DFT results

compound; space group; case; functional; remark; result
Sn5SSe3Te; R3m, No. 160; on the lattice of Pb5SSe3Te; r²SCAN; -; "mean nearest-neighbour (NN) spacing 2.922 Å; ⟨d⟩ from the Sn site to its 6 NNs 3.117 Å"
MgPd2O3; C2/m; on the lattice of MgNi2O3; PBEsol; -; "mean nearest-neighbour (NN) spacing 2.022 Å; ⟨d⟩ from the Pd site to its 6 NNs 2.117 Å"
WRhO4; Cmmm, No. 65; on the lattice of WCrO4; PBEsol; -; "mean nearest-neighbour (NN) spacing 1.929 Å; ⟨d⟩ from the Rh site to its 6 NNs 1.971 Å"
AgCdSbO4; I-4; -; r²SCAN; -; "mean nearest-neighbour (NN) spacing 1.998 Å; ⟨d⟩ from the Cd site to its 4 NNs 2.190 Å"
Lu4C2SSe; P-6m2, No. 187; on the lattice of Sc4C2SSe; PBEsol; -; "mean nearest-neighbour (NN) spacing 2.417 Å; ⟨d⟩ from the Lu site to its 3 NNs 2.339 Å"
Sr2TiGeO6; C2/m; on the lattice of Sr2TiSnO6; HSE06; -; "mean nearest-neighbour (NN) spacing 2.130 Å; ⟨d⟩ from the Ge site to its 6 NNs 1.958 Å"
Cu7Ge; Fm-3m, No. 225; +1.5% shear strain between [110] and [001]; r²SCAN; -; "mean nearest-neighbour (NN) spacing 2.547 Å; minimum distance from Ge to its nearest neighbors 2.547 Å; maximum first-shell bond length around germanium 2.574 Å"
V4RhAu3; I4/mmm; on the lattice of Ta4RhAu3; PBEsol; -; "mean nearest-neighbour (NN) spacing 2.812 Å; ⟨d⟩ from the V site to its 12 NNs 2.855 Å"
Cd5SSe3Te; R3m, No. 160; +2.4% uniaxial strain along [11-20], other dimensions held; r²SCAN; -; "mean nearest-neighbour (NN) spacing 2.657 Å; minimum distance from S to its nearest neighbors 2.551 Å; maximum first-shell bond length around sulfur 2.647 Å"
Sr2LaTaO6; C2/m, No. 12; on the lattice of Ba2LaTaO6; HSE06; -; "mean nearest-neighbour (NN) spacing 2.176 Å; ⟨d⟩ from the Sr site to its 5 NNs 2.642 Å"
GaH3 (gallium(III) hydride); Immm, No. 71; -; r2SCAN+D3(BJ); doubtful; "mean nearest-neighbour (NN) spacing 1.742 Å; lattice parameter b 3.420 Å; ⟨d⟩ from the Ga site to its 6 NNs 1.752 Å"
FeVO4 (iron orthovanadate); F222, No. 22; on the lattice of FeNbO4; r²SCAN; -; "mean nearest-neighbour (NN) spacing 1.924 Å; ⟨d⟩ from the V site to its 6 NNs 1.927 Å"